Computed values

crystal	space group	method	remark	result
SrTlO₆Br	P312, No. 149	DFT-r2SCAN	-	Voigt–Reuss–Hill shear modulus 34.53 GPa; polycrystalline Young's modulus (Hill) 91.33 GPa; elastic stiffness constant C11 176.7 GPa; elastic stiffness constant C12 107.9 GPa; elastic stiffness constant C13 46.50 GPa; elastic stiffness constant C33 92.40 GPa
Mn₆GaSn	P4/mmm, No. 123	DFT-PBEsol	not the ground state; doubtful	Voigt–Reuss–Hill shear modulus 72.76 GPa; polycrystalline Young's modulus (Hill) 186.2 GPa; elastic stiffness constant C11 191.3 GPa; elastic stiffness constant C12 112.2 GPa; elastic stiffness constant C13 119.2 GPa; elastic stiffness constant C33 184.8 GPa
BaSbAsO₆	P312, No. 149	MACE-MPA-0 (machine-learned potential)	-	Voigt–Reuss–Hill shear modulus 47.10 GPa; polycrystalline Young's modulus (Hill) 120.8 GPa; elastic stiffness constant C11 221.7 GPa; elastic stiffness constant C12 94.45 GPa; elastic stiffness constant C13 40.85 GPa; elastic stiffness constant C33 109.2 GPa
YCd₂	Cmcm, No. 63	MACE-MPA-0 (machine-learned potential)	-	Voigt–Reuss–Hill shear modulus 21.40 GPa; polycrystalline Young's modulus (Hill) 56.23 GPa; ν_VRH 0.314; longitudinal sound speed in the polycrystalline material 3.345 km/s; transverse elastic wave velocity in the polycrystal 1.743 km/s; Debye temperature Θ_D from the average sound velocity 199.5 K